{"formula": "GeSe", "sg": "R-3m", "case": "300 K", "xc": "r2SCAN+rVV10", "upper cut-off frequency enclosing 50% of the integrated spectral thermal conductivity κ(ω) [cm⁻¹]": 47, "upper cut-off frequency enclosing 90% of the integrated spectral thermal conductivity κ(ω) [cm⁻¹]": 102}
{"formula": "Y2RhSbO7", "sg": "Imma", "xc": "r2SCAN + spin-orbit coupling", "intrinsic Seebeck coefficient along the a axis at 900 K [μV K⁻¹]": 266, "Seebeck coefficient S_b of the undoped material at 900 K [μV K⁻¹]": -477, "intrinsic Seebeck coefficient along the c axis at 900 K [μV K⁻¹]": -305}
{"formula": "CuScS2", "sg": "P3m1", "case": "negative charge carriers (e⁻)", "xc": "r2SCAN + spin-orbit coupling", "remark": "The undoped crystal's own electrons and holes change the coefficient by 10 μV/K or more up to 10¹⁸ per cm³ at 900 K, and the second set's often at heavier doping and lower temperature too. Those values hang on the gap, and on giving electrons and holes the same relaxation time. r2SCAN usually makes a gap too narrow. HSE06 gives these bands a gap of 1.89 eV", "S at carrier concentration 1e+18 cm⁻³ and T = 300 K [μV K⁻¹]": -594, "S at carrier concentration 1e+19 cm⁻³ and T = 300 K [μV K⁻¹]": -396, "S at carrier concentration 1e+20 cm⁻³ and T = 300 K [μV K⁻¹]": -206, "S at carrier concentration 1e+21 cm⁻³ and T = 300 K [μV K⁻¹]": -69}
{"formula": "MnGeO4", "sg": "Cmmm", "case": "600 K", "xc": "r2SCAN+U", "upper cut-off frequency enclosing 50% of the integrated spectral thermal conductivity κ(ω) [cm⁻¹]": 142, "upper cut-off frequency enclosing 90% of the integrated spectral thermal conductivity κ(ω) [cm⁻¹]": 339}
{"formula": "Na2S·5H2O", "sg": "Cmcm", "case": "electrons", "xc": "HSE06 + spin-orbit coupling", "S at carrier concentration 1e+18 cm⁻³ and T = 600 K [μV K⁻¹]": -474, "S at carrier concentration 1e+19 cm⁻³ and T = 600 K [μV K⁻¹]": -279, "S at carrier concentration 1e+20 cm⁻³ and T = 600 K [μV K⁻¹]": -110}
{"formula": "FeAsO4", "sg": "P-1", "case": "600 K", "xc": "r2SCAN+U", "upper cut-off frequency enclosing 50% of the integrated spectral thermal conductivity κ(ω) [cm⁻¹]": 56, "upper cut-off frequency enclosing 90% of the integrated spectral thermal conductivity κ(ω) [cm⁻¹]": 176}
{"formula": "SrLaPS", "sg": "R3m", "xc": "r2SCAN+rVV10 and r2SCAN", "Frohlich constant for electrons": 1.10, "polaron binding energy for electrons [meV]": 40, "effective mass of the electron polaron [m_e]": 0.48, "dimensionless Fröhlich hole–phonon coupling constant": 1.57, "polaronic binding energy of a hole [meV]": 57, "hole polaron effective mass [m_e]": 1.2}
{"formula": "Ba3Zn6Si4TeO20", "sg": "C2/m", "xc": "r2SCAN meta-GGA", "formation energy from the elements [eV/atom]": -2.5}
{"formula": "SbO(AsO4)", "sg": "C2/c", "case": "300 K", "xc": "r2SCAN meta-GGA", "frequency at 50% cumulative lattice thermal conductivity for 100 nm grains [cm⁻¹]": 80, "frequency at 90% cumulative lattice thermal conductivity for 100 nm grains [cm⁻¹]": 224}
{"formula": "SrAl2SiO3N2", "sg": "P212121", "xc": "r2SCAN meta-GGA", "remark": "without LO-TO splitting", "top zone-centre optical mode [cm⁻¹]": 1007}
{"formula": "Cs3Mo2Cl9", "sg": "P6_3/mmc", "case": "300 K", "xc": "r2SCAN+U+rVV10", "frequency at 50% cumulative lattice thermal conductivity for 100 nm grains [cm⁻¹]": 28, "frequency at 90% cumulative lattice thermal conductivity for 100 nm grains [cm⁻¹]": 62}
{"formula": "PN2H", "sg": "P2_12_12_1", "xc": "r2SCAN meta-GGA", "total (electronic + ionic) dielectric constant": 6}
{"formula": "Zr2RuPtSb2", "sg": "I-42d", "xc": "r2SCAN meta-GGA", "maximum longitudinal piezoelectric coefficient e_33* [C m⁻²]": 0.42, "max. longitudinal piezo coefficient d [pC/N]": 3.0, "maximum shear piezoelectric coefficient d [pC/N]": 6.6, "magnitude of d_h [pC/N]": 0.0, "highest longitudinal piezoelectric coefficient g [mV m/N]": 14.4, "maximum k_t² [%]": 0.4}
{"formula": "Ag2CdGeS4", "sg": "I-42m", "xc": "r2SCAN meta-GGA", "largest squared electromechanical coupling factor for thickness-shear vibration [%]": 5.3, "highest transverse thin-film piezoelectric coefficient e_31,f [C m⁻²]": 0.38, "maximum harvesting FOM (e_31,f)²/(ε_0ε_r) [GPa]": 1.6}
{"formula": "Si(PO4)(OH)", "sg": "C2/c", "case": "valence-band holes", "xc": "HSE06 + spin-orbit coupling", "S at carrier concentration 1e+18 cm⁻³ and T = 900 K [μV K⁻¹]": 798, "S at carrier concentration 1e+19 cm⁻³ and T = 900 K [μV K⁻¹]": 600, "S at carrier concentration 1e+20 cm⁻³ and T = 900 K [μV K⁻¹]": 402, "S at carrier concentration 1e+21 cm⁻³ and T = 900 K [μV K⁻¹]": 208}
{"formula": "Ba3Nb2MoO9", "sg": "P-3m1", "xc": "r2SCAN+U", "vibrational free energy at 50 K [meV/atom]": 56, "vibrational free energy at 100 K [meV/atom]": 54, "vibrational free energy at 200 K [meV/atom]": 43, "vibrational free energy at 298 K [meV/atom]": 23, "vibrational free energy at 600 K [meV/atom]": -74, "vibrational free energy at 1000 K [meV/atom]": -261}